DFT results

- HfTi5N4 (C2/m): r2SCAN magnetic moment 0.00 μB per atom
- titanium niobium antimonide (Ti3Nb2Sb) (P-1): r2SCAN (remark: the magnetic order is undecided) magnetic moment 0.14 μB per atom
- Ta5Ga2P (I4/mcm): r2SCAN magnetic moment 0.00 μB per atom
- chromium vanadium telluride (CrVTe4) (Pnma): optB88-vdW magnetic moment 0.00 μB per atom